Within r2SCAN ΔSCF on r2SCAN+rVV10 geometries, a C atom (in C6H5S; bonded to H and 2 C, and to Ru of the surface; C-C 1.43 to 1.44 Å, C-surface Ru 2.55 Å; one of 2 alike) of reacted PhSH (split into C6H5S (on Ru) and H (on Ru)) on pristine ruthenium (0001) substrate (coverage 0.99 per nm²) (remark: its lab check passed, but had no case like this; other products may be lower) is found to have a C 1s core-level binding energy relative to E<sub>F</sub> (calibrated against one experimental peak) of 284.50 eV. MoO2Cl2 adsorbed on Si(100)-(2×1):H with one H per dimer atom (1.18 nm² cell) was studied in rev-vdW-DF2//r2SCAN+rVV10 (remark: not checked against measurements; a lower, reacted state exists), where its molecular E<sub>ads</sub>, negative for exothermic adsorption equals -0.38 eV. Within r2SCAN+rVV10, substitutional As on the Se site in freestanding 1T-PtSe<sub>2</sub> monolayer (remark: such values missed their lab check) is found to have a transition level ε(+1/0) measured from the VBM of -0.11 eV, a transition level ε(+1/0) measured down from the CBM of 1.69 eV, a vacuum-referenced (+1/0) charge transition level of -6.06 eV, a transition level ε(0/-1) measured from the VBM of 0.82 eV, a transition level ε(0/-1) measured down from the CBM of 0.75 eV and a vacuum-referenced (0/-1) charge transition level of -5.13 eV. A Ga atom (bonded to 4 O; 3.99 Å from the defect) at interstitial H (charge -1; as H on metal; nearest metals In at 1.8 Å, Ga at 2.7 Å, In at 2.9 Å, Ga at 3.3 Å and Ga at 3.7 Å) in amorphous oxide with a metal composition of In:Ga:Zn = 2:2:1 was studied in r2SCAN (remark: not checked against measurements; a learned potential made the glass; usually not the lowest form at this charge; includes a lasting rearrangement of the glass; without the cell's charged background, about 0.2 eV higher per unit of positive charge; with the core hole its sign may differ), where its initial-state Ga 1s core-level binding energy shift relative to the Ga average in the defect-free film equals 0.17 eV and its defect-induced initial-state shift in the Ga 1s binding energy of the same atom equals -0.04 eV. An O atom (neighbours In at 2.19 Å (which has 4 O), In at 2.20 Å (5 O), In at 2.22 Å (5 O), In at 2.30 Å (6 O); 2.65 Å from the defect) at an O vacancy holding one H (charge +1; as H on metal; the missing O was bonded to 2 In and 1 Zn; nearest metals Zn at 1.8 Å, In at 2.1 Å, In at 2.1 Å, Ga at 3.3 Å and Zn at 3.5 Å) in amorphous InGaZnO<sub>4</sub> generated with a cooling rate of 3 K/ps was studied in LAK on r2SCAN geometries (remark: such values missed their lab check; a learned potential made the glass), where its oxygen-17 quadrupolar coupling C_Q equals 3.04 MHz and its quadrupole asymmetry parameter η equals 0.38. Within r2SCAN+rVV10, one Ar atom in non-crystalline HfSiO<sub>4</sub> (at one cell's bottleneck, in a ring of 4 Hf, 2 Si and 6 O atoms, centred 2.01 Å from the nearest atom of the undisturbed glass, closest contact Ar to O 2.61 Å, at the transition state) (remark: a learned potential made the glass; the top is approximate, as no saddle converged) is found to have a harmonic vibrational frequency of the guest's highest mode with the glass atoms frozen of 270 1/cm and a harmonic wavenumber ν̃ of the 2nd highest guest mode in a rigid glass matrix of 160 1/cm. Within r2SCAN+rVV10, the band of the N-C stretch of CH2 bonded to C and N (mixed with the N-C stretch of CH3 bonded to N; skeletal bend at Hf bonded to three N and O; one mode per cell) at the reacting site before the step O-H* + O-Hf(NEtMe)3* → (O)2Hf(NEtMe)2* + HNEtMe (earlier: Hf(NEtMe)4 binds at O-H and loses NEtMe as HNEtMe) on amorphous SiO2 with 4.1 OH per nm² (1.5 nm² cell) (remark: not checked against measurements; one small patch, and a learned potential made the glass) is found to have an IR intensity per cell from the dynamic dipole normal to the surface of 3.8 km/mol. O3 adsorbed on a free monolayer of WS2 (coverage 0.72 per nm², intact) was studied in ωB97M-V//r2SCAN+rVV10 (remark: not checked against measurements), where its adsorption energy (negative if bound) equals -0.17 eV. Within ωB97M-V//ωB97X-D3(BJ), the gas-phase reaction HCl + Si(OCH3)(OSiH3)3 → CH3OH + SiCl(OSiH3)3 (second reactant: a molecular model of a methoxy group; surface modeled: silica) is found to have a quantum tunnelling correction factor at 100 °C from the Eckart model for the highest transition state of 1, a quantum tunnelling correction factor at 200 °C from the Eckart model for the highest transition state of 1, a quantum tunnelling correction factor at 300 °C from the Eckart model for the highest transition state of 1 and a quantum tunnelling correction factor at 400 °C from the Eckart model for the highest transition state of 1. Within r2SCAN + transition-state theory with r2SCAN vibrations, Al2Ti [Cmmm] (stoichiometric crystal, with the a axis shorter than b) (remark: this method missed its lab check on diffusion in compounds; uses lower magnetic states in which it wasn't relaxed; a lower path may exist) is found to have an Arrhenius activation energy of the a-axis net-transport diffusion coefficient (not the tracer one) of Ti at 300 °C of 3.81 eV, a log10 of the mass-transport (non-tracer) diffusion coefficient of Ti along the a axis in cm²/s at 100 °C of -52.1, a log10 of the mass-transport (non-tracer) diffusion coefficient of Ti along the a axis in cm²/s at 300 °C of -34.2, a log10 of the mass-transport (non-tracer) diffusion coefficient of Ti along the a axis in cm²/s at 400 °C of -29.2, an a-axis diffusion prefactor D<sub>0</sub> for net transport of titanium, not tracer of 0.2 cm²/s and an activation volume ΔV* of the net-transport diffusion coefficient of Ti along a (not the tracer coefficient) of 1.14 atomic volumes. Within r2SCAN+rVV10//rev-vdW-DF2, the formation of NH<sub>2</sub>* and HBr* from NH<sub>3</sub>* and Br* on the Si-terminated (021) surface of C49-TiSi<sub>2</sub> (lattice constants a < c < b) (remark: the same calculation in rev-vdW-DF2 missed its lab check) is found to have a barrier height from the separately adsorbed reactants of 1.17 eV. Within HSE06, interstitial H near the interface of Al2O3 on As-terminated In0.5Ga0.5As(001) (5.0 Å into the amorphous Al2O3 from interface 1, the upper As-terminated (001) face of In0.5Ga0.5As against Al2O3, bonded to 1 O at charge +1, bonded to 2 Al at charge -1, Fermi level at the VBM of In0.5Ga0.5As, against H2 molecules) (remark: one site in one model; not checked against measurements) is found to have an E^f (q = +1) of 0.59 eV. Within transition-state theory on r2SCAN+rVV10, HfCl4 adsorbed on a full inhibitor layer of ethanol (bound by EtOH → C2H5O* + ½ H2; 5.9 per nm²), less one molecule per cell, on clean (110) surface of molybdenum (1.54 nm² cell, gas at 10 Pa) (remark: not checked against measurements; it binds more strongly between the inhibitors; its electronic state is in doubt; rates may be too high at low temperature; the reference layer relaxed to a lower form; with estimated vibrations) is found to have a common logarithm of the fraction of sites occupied by the intact molecule at equilibrium at 250 °C, disregarding reactions of -10.0. a shorted metal-ferroelectric-metal structure of Pca2_1 Hf<sub>0.5</sub>Zr<sub>0.5</sub>O<sub>2</sub>(001) with W(110) as top and bottom electrodes (8 cation planes thick, ordered alloy, bcc W strained to fit the film, abrupt single-domain model, polarization counted from cubic fluorite, with 1/2 N added for each outermost cation at its top interface, polarized toward the top interface, at the interface that the polarization points toward) was studied in r2SCAN+rVV10 (remark: not checked against measurements), where its interfacial separation (outermost film cations to first electrode plane) equals 2.66 Å, its rumpling of the electrode's first atomic plane equals 0.58 Å, its areal charge density σ of the nearer electrode half from Bader analysis equals 4.36 e/nm², its average Bader charge per N atom in the film's outermost N layer equals -1.48 e, its average Bader charge per O atom in the film's outermost O layer equals -1.26 e and its largest outward offset of the film's N from its terminal cation layer equals 1.47 Å. the gas-phase dissociation Ti(vinyl)Cl3⁻ → TiCl3⁻ + C2H3 was studied in ωB97M-V//ωB97X-D3(BJ) (remark: not checked against measurements; unsure, as CCSD(T) disagrees), where its dissociation energy (T = 0 K) equals 2.82 eV. Within HSE06 on r2SCAN geometries, an O atom (bonded to 4 In; to 3 In without the defect; 3.08 Å from the defect) at interstitial H (charge -1; as a hydroxyl; nearest metals In at 2.3 Å, In at 2.6 Å, In at 2.7 Å, In at 2.8 Å and In at 3.0 Å) in amorphous In<sub>2</sub>O<sub>3</sub> (a-In<sub>2</sub>O<sub>3</sub>) (remark: such values missed their lab check; a learned potential made the glass; it may ionize in a larger cell; metals trap two of the electrons, and in HSE06 such forms are almost never as stable as charge +1; includes a lasting rearrangement of the glass) is found to have an oxygen-17 quadrupolar coupling C_Q of 3.93 MHz.